PtSi2Ti2 [No. 127]
functional: r²SCAN
net spin moment: 0.00 μ_B/atom

LaIr2B2 [Fddd]
functional: r²SCAN
bulk modulus: 197 GPa